First-principles data

crystal	system	method	remark	result
clean W(100) surface	one impact of a neutral 15 eV He atom, incident along the normal, on a line that passes 1.45 Å from W at the top and 1.70 Å from W at the top, slab at 0 K, at the moment of the greatest force on the projectile	r2SCAN molecular dynamics	one trajectory, not a mean	net force on the projectile 36.8 eV/Å; projectile–nearest W distance 1.20 angstrom; projectile position along the inward surface normal, with the highest host atom as zero 0.53 angstrom; projectile kinetic energy 1.25 eV
clean Pt(111) surface	one impact of a neutral 4 eV Xe atom, incidence angle 45° from the surface normal, impact parameters 0.94 and 1.90 Å to two top-layer Pt atoms, slab at 0 K, at peak force on the projectile	r2SCAN molecular dynamics	one trajectory, not a mean	net force on the projectile 4.9 eV/Å; projectile–nearest Pt distance 2.37 angstrom; projectile position along the inward surface normal, with the highest host atom as zero -2.21 angstrom
Br-passivated 2×1 Si(100) surface with each dimer atom capped by a single Br	one impact of a neutral 25 eV Ar atom, incident along the normal, on a line that passes 0.93 Å from Br 2.1 Å above the top and 0.70 Å from Si at the top, slab at 0 K, at the moment of the greatest force on the projectile	r2SCAN molecular dynamics	one trajectory, not a mean	net force on the projectile 34.7 eV/Å; projectile–nearest Br distance 1.70 angstrom; projectile position along the inward surface normal, with the highest host atom as zero -3.27 angstrom; projectile kinetic energy 8.85 eV